compound & system & theory & remark & standard deviation of per-atom In 3d shifts in the initial-state approximation [eV] \\
\hline
In-terminated InP(001) capped with Al$_{2}$O$_{3}$ & mean line of the regular In atoms inside the InP in a stack & PBEsol on HSE06 geometries & one small model of the interface & 0.05 \\